Cu2MgSiS3Te (Cm, #8) | r²SCAN | wavenumber of the lowest-lying optical phonon at the Brillouin zone centre (negative if imaginary) 66.90 1/cm
Rh2CuIn3 (Cmmm, #65) | HISS | density of states within about 0.2 eV of the Fermi energy 0.285 states/eV per atom
ScNbS4 (P2/c, #13) | PBEsol | ΔEf -1.2 eV atom⁻¹
Ir2PtNiAl2 (P4mm, #99), cell parameters taken from Co2PtNiAl2 | HSE06 | wavenumber of the lowest-lying optical phonon at the Brillouin zone centre (negative if imaginary) 102.6 1/cm